Computed values

- Hf6Pd7Ga16 (Fm-3m, no. 225), neutral vacant Hf site, Hf-rich: DFT (r2SCAN) unrelaxed E_form 2.84 eV, change in net magnetisation 0.0 μ_B